compound	case	method	remark	result
oxygen vacancy in low-density amorphous InGaZnO4 (4.75 g/cm³)	simulation cell of 168 atoms, sample ID 8	r²SCAN	a learned potential made the glass; not checked against measurements; corrected for the glass's own relaxation; a lower path may be missing	long-range migration barrier from the deepest site (charge +2) 1.61 eV
α-cristobalite SiO2(101) surface with 4.9 single silanol groups per nm²	band of the O-H stretch of OH bonded to Si (3 modes per cell) at the reacting site before the step O-H* + SiPh(OMe)3 → O-SiPh(OMe)2* + MeOH, 1.6 nm² supercell	PBEsol	-	mean length of the stretching bonds 0.979 Å
RuCl2(CO)3 on the (0001) surface of ruthenium precovered with 9.8 hydrogen atoms per nm²	1.02 nm² surface supercell	optB88-vdW//rev-vdW-DF2	the same calculation in rev-vdW-DF2 missed its lab check on clean surfaces; an adsorbed state may be short-lived; it may split as it lands	change in adsorption energy from the clean surface (positive if weaker) 1.18 eV